Calculated properties

Mo2O7SVW (Cm, No. 8) / PBE+D3(BJ) / mixing enthalpy with respect to Cm WMo2VS8 and Cm WMo2VO8: 34.80 meV per atom